Calculated properties

According to MACE-MPA-0 (machine-learned potential), Si4SO7 (space group R3) has a formation energy of -1.92 eV atom⁻¹.